Computed values

K3CuS2 (R-3c) by HSEsol -> volume per atom 29.7 Å³ per atom
Na2CdSe2 (P-4m2) by r²SCAN+rVV10 -> calculated E_g 1.41 eV
Ba₃HfSb₂Se₃Sr (R3m) by HSE06 -> calculated E_g 0.16 eV
KLi4Br5 (P21), compare: mixture by PBE against the same mixture -> E(compound) − E(competing-phase mixture) in DFT-PBE -4 meV atom⁻¹
BK₃S₃ (R3m) by r2SCAN -> calculated smallest valence-to-conduction band separation at the same k-point 3.10 eV
Cs₂I₄Ni (P4/mmm) by HSE06 -> calculated smallest valence-to-conduction band separation at the same k-point 2.52 eV
AgBaFSe (P4/nmm) by r²SCAN+rVV10 -> bulk modulus B_0 57 GPa
Be₂PdS₃ (P4₂/mmc), start: r²SCAN by GW (G₀W₀@r²SCAN) -> calculated E_g 2.38 eV